LaIn6Sn (space group Cmmm) was studied in r²SCAN, where its spectral width of the hyperbolic regime equals 0.00 eV and its average imaginary part of the interband relative permittivity (800–2500 nm) equals 69.

scheelite-type LiBiMo$_2$O$_8$ (space group I$\bar{4}$) was studied in r²SCAN, where its number of electrons in occupied 2p states per O atom equals 4.8 and its centroid of the occupied O 2p PDOS (E$_{VBM}$ = 0) equals -2.76 eV.

Li2FeCrO4 (space group P-1) was studied in r²SCAN+U, where its enthalpy of formation equals -2.2 eV atom⁻¹.

Within r²SCAN+rVV10, C$_{18}$H$_{16}$CuNa$_2$O$_{16}$ (space group P$\bar{1}$) is found to have an incompressibility of 29 GPa.

NaPTeO$_5$ (space group P$\bar{1}$) was studied in r²SCAN, where its elastic stiffness constant C$_{44}$ equals 35.7 GPa, its elastic stiffness constant C$_{55}$ equals 23.5 GPa, its elastic stiffness constant C$_{66}$ equals 31.4 GPa, its elastic stiffness constant C$_{14}$ equals -4.7 GPa, its elastic stiffness constant C$_{15}$ equals 17.5 GPa and its elastic stiffness constant C$_{16}$ equals -2.2 GPa.

Sc3Zn2In3 (space group P-62m) was studied in r²SCAN, where its shortest Sc–Zn bond length equals 2.84 angstrom and its shortest Zn–In bond length equals 2.85 angstrom.

Within r²SCAN, molybdenum antimonide (MoSb$_2$) (space group Cmc2$_1$) is found to have an enthalpy of formation of 0.1 eV atom⁻¹.

Within r²SCAN+U, Ba$_2$CaYCo$_8$O$_{14}$ (space group P1) is found to have an elastic stiffness constant C$_{11}$ of 153 GPa, an elastic stiffness constant C$_{12}$ of 94.6 GPa, an elastic stiffness constant C$_{13}$ of 79.8 GPa, an elastic stiffness constant C$_{22}$ of 180 GPa, an elastic stiffness constant C$_{23}$ of 90.3 GPa and an elastic stiffness constant C$_{33}$ of 169 GPa.